Simulation summary

formula  case  theory  remark  result
CHCCH on N/Ti-terminated TiN(100)  -  rev-vdW-DF2  this method missed its lab check  formation energy referenced to gas-phase CH4 and H2 5.20 eV
free pair of neutral argon and bismuth atoms  pair energy minus the sum of the isolated-atom energies, lowest state found  scalar-relativistic CCSD(T)  not checked against measurements; lacks spin-orbit coupling, which matters here  interaction energy ΔE_int at 2.8 Å 0.752 eV; interaction energy ΔE_int at 3 Å 0.407 eV; interaction energy ΔE_int at 3.25 Å 0.179 eV; interaction energy ΔE_int at 3.5 Å 0.069 eV; interaction energy ΔE_int at 3.75 Å 0.019 eV
single N-for-O substitution in an amorphous oxide with cation composition In:Ga:Zn = 1:4:1  O site with bonds to Ga (1.83, 1.87 Å) and In (2.25 Å) before defect formation, εF at the CBM, μ = ½E(N2) and ½E(O2)  HSE06 (relaxed in HSE06)  a learned potential made the glass; not checked against measurements, and a related check on crystals missed; one site in one model  defect formation energy E^f[X^q] for q = +1 6.23 eV; defect formation energy E^f[X^q] for q = 0 4.58 eV; defect formation energy E^f[X^q] for q = -1 3.71 eV
monoclinic HfO2(010) slab contacted on both sides by TiN(001), with a surplus of 7.5 O atoms nm⁻²  Hf atom (bonded to 7 O at 2.01 to 2.81 Å; 3.1 Å into the monoclinic HfO2(010) from the electrode's outer plane) in a stack  r2SCAN ΔSCF  atoms' shifts narrowly missed their lab check; one small model of the interface; the shift's zero is unsure by a few tenths of an eV; the frozen core made Hf's shifts 21% too large in test molecules  Hf 4f binding energy shift relative to the average in monoclinic HfO2(010) at 3 to 5.5 Å from the metal -0.07 eV
oxidation of the Si-Si bond in the silicon cluster model Si(SiH3)F2-SiH3 by H2O2 in aqueous solution  reactants plus 3 explicit H2O, etchant conc. 1 M, multistep oxidative route  ωB97M-V/SMD//B3LYP-D4  this method missed its lab check  gas-phase electronic energy component of the Gibbs free energy of activation at 25 °C -27.8 kJ mol⁻¹; continuum solvation component of the Gibbs free energy barrier at 25 °C 32.8 kJ mol⁻¹; ZPE contribution to ΔG‡ at 25 °C 2.6 kJ mol⁻¹; thermal enthalpy correction to ΔG‡ (excluding ZPE) at 25 °C -2.6 kJ mol⁻¹; ΔG‡ − ΔH‡ at 25 °C (entropic term, −TΔS‡) 59.1 kJ mol⁻¹
3C-Ag  W_{Ag} defect  DFT (r2SCAN)  the same calculation in PBEsol missed its lab check  one third of the trace of the isotropic elastic dipole tensor, Tr(P)/3 (positive if the defect expands the lattice) -0.1 eV
Ga2O3 (amorphous)  Ga atom (bonded to 5 O at 1.83 to 2.15 Å) (the lower in coupling of 2 such), quenched structure 2, no defects  r2SCAN with semicore states  such values missed their lab check; a learned potential made the glass  ⁷¹Ga C_Q -23.2 MHz
C2H6 adsorbed on Si-terminated tetragonal MoSi2(112)  -  optB88-vdW//rev-vdW-DF2  the same calculation in rev-vdW-DF2 missed its lab check on binding energies  adsorption free energy in the harmonic approximation at 200 °C and 10 Pa 0.66 eV; adsorption free energy in the harmonic approximation at 300 °C and 10 Pa 0.84 eV; adsorption free energy in the harmonic approximation at 400 °C and 10 Pa 1.03 eV
baddeleyite-type HfO2  Mn_{Hf} defect, charge 0, spin 3/2, about C1 symmetry, nucleus: O with 1 Mn at 1.84 Å and 2 Hf at 2.09 to 2.15 Å, 1.84 Å from the atom with the most spin  DD-PBE0 on HSE06 geometries  -  Fermi contact hyperfine coupling a_iso of ¹⁷O 1.05 MHz; anisotropic part b of the ¹⁷O hyperfine interaction (A∥ = a_iso + 2b) 4.94 MHz; ¹⁷O quadrupolar coupling constant CQ -5.02 MHz; N↑ − N↓ in the atom's Voronoi cell 0.018 electrons
anatase (TiO2)  (H_{i} + N_{O}) complex, charge +1, spin 1/2, about Cs symmetry, nucleus: H with 1 N at 1.03 Å, part of the defect, 1.03 Å from the atom with the most spin  hybrid DFT (HSE06)  this charge is never the stable one  smallest-magnitude principal value of the ¹H hyperfine tensor 0.67 MHz; median-magnitude eigenvalue of A(¹H) -57.7 MHz; strongest principal component of the ¹H hyperfine interaction -98.9 MHz
phi-AgIn2  -  RPBE + Boltzmann transport  the same calculation in r2SCAN missed its lab check  ρph along the a axis at 295 K 15.1 μΩ-cm; c-axis phonon-limited resistivity at 295 K 18.2 μΩ-cm; phonon-limited electrical resistivity at 295 K, averaged over directions 16.0 μΩ-cm
wurtzite Ga0.75Sc0.25N with 4.17% Y on the cation sublattice  fully relaxed, one Ga34Sc12Y2N48 SQS, lowest unconstrained polarization switching pathway found for 48 f.u.  DFT (r2SCAN)  not checked against measurements  ferroelectric switching barrier 82.1 meV per formula unit